Task: estimate the DFT-r2SCAN result for Zr4Zn2S (C2/m).
Answer: reflectance at 450 nm 48 %, reflectance at 550 nm 48 %, reflectance at 633 nm 51 % and reflectance at 650 nm 52 %

Task: estimate the DFT-r2SCAN result for MgPt7Ge2 (I4/mmm).
Answer: reflectance at 450 nm 60 %, reflectance at 550 nm 62 %, reflectance at 633 nm 62 % and reflectance at 650 nm 62 %

Task: estimate the DFT-r2SCAN result for CaLaAuSn (F-43m).
Answer: reflectance at 450 nm 60 %, reflectance at 550 nm 58 %, reflectance at 633 nm 49 % and reflectance at 650 nm 48 %

Q: What does DFT-r2SCAN give for Pd8Bi4Se (Pmm2)?
A: The reflectance at 450 nm is 55 %, the reflectance at 550 nm is 59 %, the reflectance at 633 nm is 62 % and the reflectance at 650 nm is 62 %.